We ran HSEsol on W2MoCrN4 [P-6m2, hexagonal] and found that its density of electronic states g(E) within roughly 0.2 eV on either side of the Fermi level is 0.391 states/eV per atom.